| compound | symmetry | case | functional | isotropic principal value of the elastic dipole (positive if it expands the crystal) (charge -1, Fermi level at the valence band top) [eV] |
|---|---|---|---|---|
| diamond-cubic germanium | Fd3̄m | substitutional vanadium impurity, lowest-energy configuration for each charge state | DFT (r2SCAN) | 2.0 |